Simulation summary

With B2GP-PLYP-D3(BJ)//ωB97X-D3(BJ), we obtain for the gas-phase dissociative ionization e⁻ + InHMe → InH⁺ + CH3 + 2 e⁻ (remark: not checked against measurements) a thermochemical threshold at 0 K of 9.00 eV.
With B2GP-PLYP-D3(BJ)//ωB97X-D3(BJ), we obtain for the gas-phase dissociative electron attachment e⁻ + iPrNH2 → CH3CHNH2 + CH3⁻ (parent molecule: isopropylamine) (remark: not checked against measurements) a thermochemical threshold at 0 K of 3.42 eV.